With optB88-vdW//rev-vdW-DF2, we obtain for the reaction C2H5* → CH3CH* + H* on Al/Cu-terminated θ-CuAl2(101) (remark: not checked against measurements) an energy change of the surface reaction, each species adsorbed on its own of 0.59 eV.
Calculations on an Al atom (bonded to 1 H at 1.52 Å and 3 O at 1.74 to 1.80 Å; bonded to the added H; 2.4 Å into the amorphous Al2O3 from the interface at the Si face (0001) of 4H-SiC) at interstitial H (charge -1; 2.9 Å into the amorphous Al2O3 from the interface at the Si face (0001) of 4H-SiC) in a stack of Al2O3 on (0001)-oriented SiC (4H polytype) with r²SCAN ΔSCF on HSE06 geometries (remark: atoms' shifts narrowly missed their lab check; one small model of the interface; includes a wider rearrangement of the stack; the frozen core made Al's shifts 12% off in test molecules) yield an Al 2p core-level shift relative to the same atom in the defect-free structure of -1.58 eV.
Calculations on a Si substitutional on Zr adjacent to a Si substitutional on Zr (Si_Zr–Si_Zr) in baddeleyite (ZrO2) (charge 0, C1 symmetry) with HSE06 at r²SCAN's lattice yield an average distance of 4 O neighbors from the defect's Si having the shorter nearest-O distance, 72-site supercell with one k-point of 1.646 angstrom and an average Si–O bond length over 3 neighbors, defect's Si with the longer nearest-O distance, 72-site supercell, single k-point of 1.784 angstrom.
Calculations on gaseous InC12H33OSi3 in the saturated vapor over solid In2(C4H11OSi)2(CH2SiMe3)4 (C4H11OSi has SMILES C[Si](C)(C)C[O-], CH2SiMe3 has SMILES C[Si](C)(C)[CH2-]) (molecular crystal, space group P-1, 2 formula units per primitive cell, hypothetical packing copied from the Ga analogue) with PBE0-D4//rev-vdW-DF2 (remark: the same calculation in rev-vdW-DF2 missed its lab check on differences between like compounds; melting and decomposition are ignored; this method overstates metal-organics' vapor pressures, on average over tenfold; a very soft mode may overstate the entropy and pressure) yield a mole fraction at the temperature giving a vapor pressure of 1 Torr of 4e-07.